r2SCAN gives SrPtZn11 in C2/m a unscreened plasma energy of free electrons of 5.38 eV, a least unscreened plasma energy over polarisations of 4.48 eV, a lowest plasmon of 12.05 eV, a plasmonic quality −ε1/ε2 at 633 nm of 0.67, a sunlight absorbed by an opaque piece of 26 % and a daylight through a 10 nm film of 21 %.